Cl$_{4}$CuSc (C2/c) by r²SCAN+rVV10 shifted to the HSE06 gap → index of refraction along b at a wavelength of 589 nm 1.96, 589 nm index of refraction with vibration direction nearly normal to (001) 2.00, n (λ = 589 nm, E at 4° to a) 2.10
AlCsSe$_{3}$Yb (Cmcm) by r²SCAN+rVV10 → atomic volume 30.3 Å³ per atom
LiO$_{4}$PtRb$_{3}$ (C2/c) by r2SCAN meta-GGA → net spin moment 0.00 Bohr magnetons per atom
Ti2PtCu (P21/m) by r2SCAN meta-GGA → Fermi-level DOS including spin-orbit effects 0.53 per eV per atom, SOC-corrected cohesive energy 5.16 eV/atom
Fe$_{4}$PtZr (F$\bar{4}$3m) by r2SCAN meta-GGA → calculated E$_{gap}$ with SO coupling 0.00 eV
BiPu$_{2}$Te$_{6}$Tl$_{3}$ (C2/m) by r²SCAN+rVV10 → Bader partial charge averaged over Tl sites 0.47 e, Bader partial charge averaged over Bi sites 0.86 e, Bader partial charge averaged over Pu sites 1.58 e, Bader partial charge averaged over Te sites -0.91 e
GaNaO$_{4}$Zn$_{2}$ (I$\bar{4}$2m) by r²SCAN + SOC → VB spin splitting 0.00 meV, spin splitting Δ$_{CB}$ 0.00 meV
CaGa$_{8}$Mn$_{4}$ (I4/mmm) by r2SCAN meta-GGA → shortest Mn–Ga bond length 2.59 Å, shortest Ca–Ga bond length 3.01 Å
AsBa$_{2}$MgP (Cmc2$_{1}$) by r²SCAN+rVV10 → DOS effective mass m$_{d}$* of the conduction band 0.54 mₑ, effective density of states in the conduction band at 300 K 1e+19 cm⁻³, gap to the next-higher conduction band 0.67 eV, effective mass of holes 0.83 mₑ, valence-band density-of-states effective mass 0.83 mₑ, effective density of states for holes at T = 300 K 1.9e+19 cm⁻³
CaCl$_{6}$NaNp (P$\bar{3}$1c) by r²SCAN+rVV10 shifted to the HSE06 gap → direct absorption onset at α = 1 μm⁻¹ 4.89 eV, calculated absorption onset energy minus bandgap 0.95 eV, direct absorption onset at α = 10 μm⁻¹ 5.10 eV, absorption coefficient at 589 nm from direct transitions 0.00 per μm, ideal solar cell efficiency η (thickness L = 0.5 μm, direct absorption) 0.0 %
AtCs$_{2}$NiO$_{6}$ (C2/m) by r²SCAN+U → atomic volume 19.4 Å³ per atom
FeNiScZr (P4mm) by r2SCAN meta-GGA → real relative permittivity (n² − k²) at 633 nm -0.08, imaginary dielectric function ε$_{2}$(633 nm) 17
Cs$_{2}$NdS$_{4}$Tb (P$\bar{3}$m1) by r²SCAN+rVV10 shifted to the HSE06 gap → refractive index n (λ → ∞) 2.18, optical permittivity ε$_{opt}$ 4.76, index of refraction at 589 nm 2.29, birefringence Δn at long wavelengths 0.064, Δn at 589 nm 0.080, Abbe number 14
As$_{2}$AuSc (P4/nmm) by r2SCAN meta-GGA → unscreened free-carrier plasma energy ħω_p 5.13 eV, lowest principal unscreened plasma frequency 2.68 eV, lowest plasmon frequency 16.62 eV, localized surface plasmon resonance quality factor −ε$_{1}$/ε$_{2}$ at 633 nm 0.11, percentage of solar radiation absorbed by an opaque slab 39 %, T$_{lum}$ (film thickness 10 nm) 24 %
Ag$_{2}$AuCsS$_{2}$ (C2/m) by r²SCAN+rVV10 → DOS effective mass m$_{d}$* of the conduction band 1.0 mₑ, effective density of states in the conduction band at 300 K 2.5e+19 cm⁻³, gap to the next-higher conduction band 0.51 eV, effective mass of holes 0.57 mₑ, valence-band density-of-states effective mass 0.61 mₑ, effective density of states for holes at T = 300 K 1.2e+19 cm⁻³
Mg3CrH8 (P212121) by r2SCAN meta-GGA → average QTAIM atomic volume of Mg 5.7 Å³, average QTAIM atomic volume of Cr 10.9 Å³, average QTAIM atomic volume of H 8.6 Å³